Measurements on Fe2N (ζ, Pbcn) find a bulk modulus of 162 GPa.
Task: estimate the DFT (r2SCAN) result for ε-Fe2N.
Answer: K_0 171 GPa